Simulation summary

SevenNet-0 (machine-learned potential) gives Sb2Ga2PAs3 (Cm) a formation enthalpy of -0.09 eV atom⁻¹. r²SCAN+SOC gives a two-dimensional crystal of InSe (indium selenide) a formation enthalpy of -0.67 eV atom⁻¹. rev-vdW-DF2 predicts that orthorhombic intermetallic Ag5CuSn2 (Pmm2, no. 25) (remark: doubtful: it includes the strain energy of another functional's geometry) has a formation enthalpy of 0.07 eV atom⁻¹. MACE-MPA-0 (machine-learned potential) gives hexagonal Ti4InAlC2 (titanium indium aluminum carbide) (P-6m2, no. 187) a formation enthalpy of -0.73 eV atom⁻¹. r2SCAN meta-GGA predicts that orthorhombic HfTiNbN3 (hafnium titanium niobium nitride) (Cmmm, no. 65) (remark: doubtful: it includes the strain energy of another functional's geometry) has a formation enthalpy of -1.71 eV atom⁻¹. DFT (PBEsol) gives tetragonal BaPbSn2O6 (barium lead tin oxide) (P4/mmm, no. 123) a formation enthalpy of -1.87 eV atom⁻¹. DFT (PBEsol) predicts that tetragonal InGaSeTe (P4_2/mcm, no. 132) has a formation enthalpy of -0.36 eV atom⁻¹. r2SCAN meta-GGA predicts that tetragonal BaSrTi2O6 (barium strontium titanium oxide) (P4/mmm, no. 123) has a formation enthalpy of -3.47 eV atom⁻¹. PBE+U predicts that monoclinic Cs2K2Co2O5 (cesium potassium cobalt oxide) (P2_1/c, no. 14) has a formation enthalpy of -1.49 eV atom⁻¹. r2SCAN meta-GGA gives rhombohedral B4C a formation enthalpy of -0.07 eV atom⁻¹. Experiment gives B4C (R-3m) a formation enthalpy of -71 kJ/mol (298 K). DFT (PBE) predicts that rhombohedral intermetallic ScMnNi4In2 (R-3m, no. 166) has a formation enthalpy of -0.26 eV atom⁻¹. DFT (PBEsol) predicts that cubic CaRuO3 (Pm-3m, no. 221) has a formation enthalpy of -1.75 eV atom⁻¹. MACE-MPA-0 (machine-learned potential) predicts that NbSiC2 (P-4m2) has a formation enthalpy of 0.14 eV atom⁻¹. PET-OMat-S (machine-learned potential) gives rhombohedral Si5C4Ge (R3m, no. 160) a formation enthalpy of -0.02 eV atom⁻¹. PET-OMat-S (machine-learned potential) gives GdLaNi4 (F-43m) a formation enthalpy of -0.35 eV atom⁻¹. PET-OMat-S (machine-learned potential) gives half-Heusler ZrCoBi a formation enthalpy of -0.42 eV atom⁻¹. DFT-LDA predicts that Pb2SSe (P4/nmm) (remark: doubtful: it includes the strain energy of another functional's geometry) has a formation enthalpy of -0.54 eV atom⁻¹. PBE+D4 predicts that trigonal InGa3Se2S2 (P3m1, no. 156) (remark: doubtful: it includes the strain energy of another functional's geometry) has a formation enthalpy of -0.61 eV atom⁻¹. MACE-MPA-0 (machine-learned potential) predicts that ZrGeO4 (P4/nbm) has a formation enthalpy of -2.64 eV atom⁻¹. r2SCAN meta-GGA gives TiVW2N2 (C2221) a formation enthalpy of -0.72 eV atom⁻¹. MACE-MPA-0 (machine-learned potential) predicts that trigonal Pb3Ge2Sn (P3m1, no. 156) (remark: doubtful: it relaxed to a cell whose proportions differ from the given one's by over 8%) has a formation enthalpy of 0.22 eV atom⁻¹. rev-vdW-DF2 predicts that rhombohedral PbGePAs (R3m, no. 160) has a formation enthalpy of 0.11 eV atom⁻¹. DFT (PBEsol) predicts that LaLuAl2O6 (Fm-3m) has a formation enthalpy of -3.32 eV atom⁻¹. PET-OMat-S (machine-learned potential) gives tetragonal Mg2PbBiBr3 (magnesium lead bismuth bromide) (P4/mmm, no. 123) a formation enthalpy of -0.81 eV atom⁻¹.